Simulation summary

compound, system, theory, remark, in-plane IR intensity per cell (x + y) [km/mol]
α-cristobalite SiO2(101) surface with 4.9 single silanol groups per nm², "band of the C-C stretch of CH3 bonded to C (mixed with the torsion of OH bonded to Si; the lower in wavenumber of 2 such; one mode per cell) at the reacting site after the step O-HfCl3* + tBuOH → O-HfCl2(OtBu)* + HCl (earlier: HfCl4 binds at O-H and loses Cl as HCl), 1.6 nm² supercell", DFT-PBEsol, "not checked against measurements; the product may have lower forms; rough, from few k-points", 30